DFT results

Q: What does HSE06 on r2SCAN geometries give for a Ga atom (bonded to 4 O; 3.05 Å from the defect) at an O vacancy holding one H (charge +1; as H on metal; the missing O was bonded to 1 In, 1 Ga and 1 Zn; nearest metals Ga at 2.0 Å, In at 2.3 Å, Zn at 2.5 Å, Ga at 2.8 Å and Ga at 3.2 Å) in am-InGaZnO₄ (remark: such values missed their lab check; a learned potential made the glass)?
A: The NQCC C_Q for Ga-71 is 20.4 MHz.

Task: estimate the HSE06 on r2SCAN geometries result for a Ga atom (bonded to 4 O; 3.89 Å from the defect) at an O vacancy holding one H (charge +1; as H on metal; the missing O was bonded to 3 Ga; nearest metals Ga at 1.7 Å, Ga at 2.0 Å, Ga at 2.2 Å, Ga at 3.5 Å and Ga at 3.5 Å) in amorphous In-Ga-Zn oxide (In:Ga:Zn = 1:3:2) (remark: such values missed their lab check; a learned potential made the glass).
Answer: NQCC C_Q for Ga-71 33.7 MHz

Task: estimate the HSE06 on r2SCAN geometries result for a Ga atom (bonded to 5 O; 2.49 Å from the defect) at interstitial H (charge +1; as a hydroxyl; nearest metals Ga at 2.3 Å, Ga at 2.4 Å, Ga at 2.5 Å, Ga at 2.7 Å and Ga at 3.1 Å) in amorphous Ga2O3 (remark: such values missed their lab check; a learned potential made the glass).
Answer: NQCC C_Q for Ga-71 22.3 MHz